DFT results

Task: estimate the ωB97M-V/SMD//B3LYP-D4 result for Si–Si bond breaking by HF attack on Si(SiH₃)₂(OH)-SiH₃ in water (cluster model for Si) (1 further explicit water, etchant at 1 mol/L, associative path) (remark: this method missed its lab check; a lower path may exist).
Answer: gas-phase electronic contribution to ΔG‡ at 25 °C 157.6 kJ mol⁻¹, implicit-solvent correction to the activation free energy at 25 °C -58.5 kJ mol⁻¹, ΔZPE term of the free-energy barrier ΔG‡ at 25 °C -5.2 kJ mol⁻¹, thermal enthalpy contribution to the Gibbs free energy of activation at 25 °C -0.3 kJ mol⁻¹ and entropic barrier −TΔS‡ at 25 °C 43.6 kJ mol⁻¹

Task: estimate the ωB97M-V/SMD//B3LYP-D4 result for the wet-etch step in which aqueous OH⁻ cleaves the Ge-H bond of the Ge cluster model Ge(GeH₃)₃-H (with 3 extra water molecules treated explicitly, 1 mol L⁻¹ etchant, direct pathway involving no adduct) (remark: this method missed its lab check; rough, as its top isn't a saddle; ωB97M-V's barriers for Ge and SiGe are far above those from measured etch rates).
Answer: gas-phase electronic contribution to ΔG‡ at 25 °C 71.5 kJ mol⁻¹, implicit-solvent correction to the activation free energy at 25 °C 2.9 kJ mol⁻¹, ΔZPE term of the free-energy barrier ΔG‡ at 25 °C -0.4 kJ mol⁻¹, thermal enthalpy contribution to the Gibbs free energy of activation at 25 °C 0.6 kJ mol⁻¹ and entropic barrier −TΔS‡ at 25 °C 53.6 kJ mol⁻¹

Q: What does ωB97M-V/SMD//B3LYP-D4 give for HF attack on a Si(OSiH₃)F₂-OSiH₃ cluster representing SiO₂ with Si–O bond rupture in aqueous medium (no further explicit waters, etchant at 1 mol/L, associative path) (remark: this method missed its lab check)?
A: The gas-phase electronic contribution to ΔG‡ at 25 °C is 70.5 kJ mol⁻¹, the implicit-solvent correction to the activation free energy at 25 °C is -1.6 kJ mol⁻¹, the ΔZPE term of the free-energy barrier ΔG‡ at 25 °C is 2.2 kJ mol⁻¹, the thermal enthalpy contribution to the Gibbs free energy of activation at 25 °C is -4.8 kJ mol⁻¹ and the entropic barrier −TΔS‡ at 25 °C is 41.5 kJ mol⁻¹.

Task: estimate the ωB97M-V/SMD//B3LYP-D4 result for the aqueous oxidation of the Ge-Si bond of GeH(SiH3)2-SiH3 (a cluster model of SiGe) by HO2⁻ (3 further explicit waters, etchant at 1 mol/L, multistep oxidation) (remark: this method missed its lab check; ωB97M-V's barriers for Ge and SiGe are far above those from measured etch rates).
Answer: gas-phase electronic contribution to ΔG‡ at 25 °C -77.4 kJ mol⁻¹, implicit-solvent correction to the activation free energy at 25 °C 74.0 kJ mol⁻¹, ΔZPE term of the free-energy barrier ΔG‡ at 25 °C 0.1 kJ mol⁻¹, thermal enthalpy contribution to the Gibbs free energy of activation at 25 °C 5.3 kJ mol⁻¹ and entropic barrier −TΔS‡ at 25 °C 38.7 kJ mol⁻¹

Q: What does ωB97M-V/SMD//B3LYP-D4 give for the aqueous cleavage of the Si-O bond of SiF3-OSi(OH)3 (a cluster model of SiO2) by HO2⁻ (keeping its O-O bond) (3 further explicit waters, etchant at 1 mol/L, associative path) (remark: this method missed its lab check)?
A: The gas-phase electronic contribution to ΔG‡ at 25 °C is 137.6 kJ mol⁻¹, the implicit-solvent correction to the activation free energy at 25 °C is -81.5 kJ mol⁻¹, the ΔZPE term of the free-energy barrier ΔG‡ at 25 °C is -7.4 kJ mol⁻¹, the thermal enthalpy contribution to the Gibbs free energy of activation at 25 °C is -7.1 kJ mol⁻¹ and the entropic barrier −TΔS‡ at 25 °C is 16.8 kJ mol⁻¹.

Task: estimate the ωB97M-V/SMD//B3LYP-D4 result for the H₂O₂-induced oxidation in water of the Ge–Si linkage in a Ge(SiH₃)F₂–SiH₃ cluster representing SiGe (3 additional explicit water molecules, 1 M etchant, stepwise oxidation) (remark: this method missed its lab check; ωB97M-V's barriers for Ge and SiGe are far above those from measured etch rates).
Answer: gas-phase electronic contribution to ΔG‡ at 25 °C 34.0 kJ mol⁻¹, implicit-solvent correction to the activation free energy at 25 °C -5.1 kJ mol⁻¹, ΔZPE term of the free-energy barrier ΔG‡ at 25 °C -2.1 kJ mol⁻¹, thermal enthalpy contribution to the Gibbs free energy of activation at 25 °C 1.0 kJ mol⁻¹ and entropic barrier −TΔS‡ at 25 °C 46.3 kJ mol⁻¹

Task: estimate the ωB97M-V/SMD//B3LYP-D4 result for the aqueous cleavage of the Si-C bond of Si(OH)F2-CH3 (a cluster model of a low-k organosilicate) by water (3 further explicit waters, in pure water, associative path) (remark: this method missed its lab check).
Answer: gas-phase electronic contribution to ΔG‡ at 25 °C 174.7 kJ mol⁻¹, implicit-solvent correction to the activation free energy at 25 °C -55.8 kJ mol⁻¹, ΔZPE term of the free-energy barrier ΔG‡ at 25 °C 0.0 kJ mol⁻¹, thermal enthalpy contribution to the Gibbs free energy of activation at 25 °C -2.7 kJ mol⁻¹ and entropic barrier −TΔS‡ at 25 °C 48.4 kJ mol⁻¹

Q: What does ωB97M-V/SMD//B3LYP-D4 give for Ge-Ge bond cleavage by HF in the germanium cluster model GeH(GeH₃)₂-GeH₃ in water (with 3 extra water molecules treated explicitly, 1 mol L⁻¹ etchant, direct pathway involving no adduct) (remark: this method missed its lab check; ωB97M-V's barriers for Ge and SiGe are far above those from measured etch rates)?
A: The gas-phase electronic contribution to ΔG‡ at 25 °C is 155.8 kJ mol⁻¹, the implicit-solvent correction to the activation free energy at 25 °C is -34.2 kJ mol⁻¹, the ΔZPE term of the free-energy barrier ΔG‡ at 25 °C is -6.6 kJ mol⁻¹, the thermal enthalpy contribution to the Gibbs free energy of activation at 25 °C is 2.2 kJ mol⁻¹ and the entropic barrier −TΔS‡ at 25 °C is 47.4 kJ mol⁻¹.

Task: estimate the ωB97M-V/SMD//B3LYP-D4 result for the aqueous cleavage of the Ge-O bond of Ge(OH)3-OSiH3 (a cluster model of SiGe's oxide) by HF2⁻ with NH4⁺ (associative mechanism, 3 additional explicit waters, preformed etchant complex at 1 mol/L) (remark: this method missed its lab check; the vibrations don't confirm a saddle).
Answer: gas-phase electronic contribution to ΔG‡ at 25 °C -57.2 kJ mol⁻¹, implicit-solvent correction to the activation free energy at 25 °C 11.6 kJ mol⁻¹, ΔZPE term of the free-energy barrier ΔG‡ at 25 °C 15.3 kJ mol⁻¹, thermal enthalpy contribution to the Gibbs free energy of activation at 25 °C -2.8 kJ mol⁻¹ and entropic barrier −TΔS‡ at 25 °C 61.7 kJ mol⁻¹

Task: estimate the ωB97M-V/SMD//B3LYP-D4 result for the aqueous cleavage of the Si-N bond of Si(NH2)3-NHSi(CH3)3 (a cluster model of SiCN) by H3PO4 (3 further explicit waters, etchant at 1 mol/L, associative path) (remark: this method missed its lab check; probably overstates the barrier, as another protonated group would leave first; ωB97M-V's Si-N barriers are far below those from measured etch rates).
Answer: gas-phase electronic contribution to ΔG‡ at 25 °C -38.7 kJ mol⁻¹, implicit-solvent correction to the activation free energy at 25 °C 107.4 kJ mol⁻¹, ΔZPE term of the free-energy barrier ΔG‡ at 25 °C -18.6 kJ mol⁻¹, thermal enthalpy contribution to the Gibbs free energy of activation at 25 °C 3.4 kJ mol⁻¹ and entropic barrier −TΔS‡ at 25 °C -9.0 kJ mol⁻¹

Q: What does ωB97M-V/SMD//B3LYP-D4 give for the aqueous-phase peracetic acid oxidation of the Ge-Sn bond in a GeF₃-SnH₃ cluster representing GeSn (3 additional explicit water molecules, 1 M etchant, stepwise oxidation) (remark: this method missed its lab check)?
A: The gas-phase electronic contribution to ΔG‡ at 25 °C is 187.6 kJ mol⁻¹, the implicit-solvent correction to the activation free energy at 25 °C is -93.6 kJ mol⁻¹, the ΔZPE term of the free-energy barrier ΔG‡ at 25 °C is -10.2 kJ mol⁻¹, the thermal enthalpy contribution to the Gibbs free energy of activation at 25 °C is 2.7 kJ mol⁻¹ and the entropic barrier −TΔS‡ at 25 °C is -6.2 kJ mol⁻¹.

Task: estimate the ωB97M-V/SMD//B3LYP-D4 result for the aqueous cleavage of the Si-O bond of Si(OSiH3)2(OH)-OSiH3 (a cluster model of SiO2) by water (helped by NH3) (3 further explicit waters, etchant at 1 mol/L, associative path) (remark: this method missed its lab check).
Answer: gas-phase electronic contribution to ΔG‡ at 25 °C -25.1 kJ mol⁻¹, implicit-solvent correction to the activation free energy at 25 °C 5.4 kJ mol⁻¹, ΔZPE term of the free-energy barrier ΔG‡ at 25 °C 15.5 kJ mol⁻¹, thermal enthalpy contribution to the Gibbs free energy of activation at 25 °C -5.5 kJ mol⁻¹ and entropic barrier −TΔS‡ at 25 °C 68.4 kJ mol⁻¹